Simulation summary

r2SCAN+rVV10 predicts that one Ta atom on free-standing pristine monolayer 1T-TiS2 (remark: not checked against measurements; a lower state that displaces an atom of the sheet isn't counted) has a penetration barrier through the sheet from the most stable site of 1.81 eV.
r2SCAN+rVV10 predicts that single Mo atom on freestanding pristine monolayer 1T-PtSe2 (remark: not checked against measurements) has a penetration barrier through the sheet from the most stable site of 2.21 eV.